DFT results

amorphous HfO2 between TiN(111) electrodes with 5.2 more O per nm², model's 4 Hf atoms bonded to five O in the amorphous HfO2 in a stack by PBEsol on r²SCAN geometries (remark: atoms' shifts narrowly missed their lab check; one small model of the interface; the stack has a lower, rebuilt form; the shift's zero is unsure by a few tenths of an eV; the frozen core made Hf's shifts 21% too large in test molecules) => average initial-state Hf 4f binding energy minus the mean value in the amorphous HfO$_{2}$ layer 3–5.5 Å from the metal -0.45 eV, lowest Hf 4f binding energy shift without final-state screening, with zero at the mean line in amorphous HfO$_{2}$ at a distance of 3 to 5.5 Å from the metal -0.93 eV, highest Hf 4f binding energy shift in the initial-state approximation, relative to the average binding energy in amorphous HfO$_{2}$ at 3–5.5 Å from the metal 0.08 eV